At the r2SCAN ΔSCF level, a metal with a share of the trapped electrons at an O vacancy holding one H (charge -1; with two electrons trapped on metals) in InGaZnO₄ (amorphous, low density, 5.53 g/cm³) (remark: not checked against measurements; a learned potential made the glass; without the cell's charged background, about 0.2 eV higher per unit of positive charge; some sites may ionize in a larger cell; some sites aren't minima in HSE06; some sites include a lasting rearrangement of the glass; most sites are probably less stable than at charge +1) shows a core-level In 3d binding-energy shift (relative to its element's mean in the defect-free film, mean over 26 sites where that is In) of -0.40 eV, a core-level In 3d binding-energy shift (relative to its element's mean in the defect-free film, lowest of 26 sites where that is In) of -1.20 eV, a core-level In 3d binding-energy shift (relative to its element's mean in the defect-free film, highest of 26 sites where that is In) of 0.07 eV, a core-level In 3d binding-energy shift (relative to its element's mean in the defect-free film, mean over the 10 sites where it's bonded to 3 O) of -0.36 eV, a core-level In 3d binding-energy shift (relative to its element's mean in the defect-free film, mean over the 11 sites where it's bonded to 4 O) of -0.44 eV and a core-level Zn 2p binding-energy shift (relative to its element's mean in the defect-free film, mean over 10 sites where that is Zn) of 0.07 eV. At the r2SCAN ΔSCF level, an In atom (with a share of the trapped electrons; neighbours O at 2.11, 2.12 and 2.13 Å; nearest metal Ga at 2.59 Å; 3.33 Å from the defect) at interstitial H (charge -1; as a hydroxyl; nearest metals Ga at 2.5 Å, In at 2.6 Å, In at 2.9 Å, Ga at 3.0 Å and In at 3.1 Å) in amorphous In-Ga oxide (In:Ga = 3:1) (remark: not checked against measurements; a learned potential made the glass; metals trap two of the electrons, and in HSE06 such forms are almost never as stable as charge +1; without the cell's charged background, about 0.2 eV higher per unit of positive charge) shows a core-level In 3d binding-energy shift (relative to its element's mean in the defect-free film) of -0.29 eV. According to LAK ΔSCF on r2SCAN geometries, an In atom (with a share of the trapped electrons; neighbours O at 2.09, 2.31, 2.34, 2.48 and 2.59 Å; nearest metal In at 3.18 Å; 1.75 Å from the defect) at an O vacancy (charge 0; the missing O was bonded to 2 In and 1 Ga; nearest metals In at 1.6 Å, In at 1.8 Å, In at 2.7 Å, Ga at 2.8 Å and Ga at 3.4 Å) in amorphous multicomponent oxide with In, Ga and Zn cations in a mole ratio of 2:1:1 (remark: not checked against measurements; a learned potential made the glass) has a core-level In 3d binding-energy shift (relative to its element's mean in the defect-free film) of -0.01 eV. At the r2SCAN ΔSCF on HSE06 geometries level, an In atom (bonded to 6 O at 2.13 to 2.32 Å; 0.7 Å into the amorphous InGaZn4O7 from the interface) in a stack of amorphous Al2O3 on amorphous InGaZn4O7 (remark: atoms' shifts narrowly missed their lab check; one small model of the interface) shows a core-level In 3d binding-energy shift (relative to the mean line inside the amorphous InGaZn4O7) of 0.43 eV.